Computed values

In experiments on FeO (wüstite, Fm-3m), the formation enthalpy is -272 kJ/mol (298.15 K, actual composition about Fe0.95O). PBE0 predicts that monoclinic iron(II) oxide (FeO) [C2/c, No. 15] has an E_f of -1.53 eV per atom.

r2SCAN predicts that tetragonal IrI4F2 [I4/mmm, No. 139] has a lowest principal plasma energy of 1.55 eV, a solar absorption efficiency of a flat surface of 60 %, a negative of the ratio of the real to the imaginary part of the permittivity at 633 nm of 0.52, an optical reflectance for 633 nm light of 42 % and a T_vis (daylight, 10 nm thick film) of 68 %.